DFT results

a free-standing (100) film of 8 cation layers cut from rutile (P42/mnm) SnO2, bare | r²SCAN+rVV10 (remark: not checked against measurements) | ⟨M–O⟩ bond length of 2-coordinated surface O atoms: 2.00 Å | average Bader charge on surface O atoms bonded to 2 cations: -1.16 e | ⟨M–O⟩ bond length of 3-coordinated surface O atoms: 2.10 Å | average Bader charge on surface O atoms bonded to 3 cations: -1.27 e
a free-standing (001) film of 8 cation layers cut from monoclinic (P21/c) HfO2, in-plane lattice relaxed, with areas as cut, bare | r²SCAN+rVV10 (remark: not checked against measurements) | ⟨M–O⟩ bond length of 2-coordinated surface O atoms: 2.00 Å | average Bader charge on surface O atoms bonded to 2 cations: -1.26 e | ⟨M–O⟩ bond length of 3-coordinated surface O atoms: 2.05 Å | average Bader charge on surface O atoms bonded to 3 cations: -1.29 e | ⟨M–O⟩ bond length of 4-coordinated surface O atoms: 2.22 Å | average Bader charge on surface O atoms bonded to 4 cations: -1.37 e